DFT results

Calculations on Cu substituting for Co at the coincidence interface of Si-terminated CoSi2(111) with N-terminated WC-type TaN(0001) (substituting for Co 1.0 Å from the interface plane, one solute atom per 0.86 nm², matched at 7:12 surface cells, rotated by 10.9°, TaN strained by -2.2% and -2.2%) with r2SCAN (remark: not checked against measurements; an idealized interface, with no sites tried inside the TaN; a lower structure may exist; the clean interface may be only metastable) yield a solute binding energy relative to a substitutional site in bulk CoSi2, negative if bound of -0.10 eV.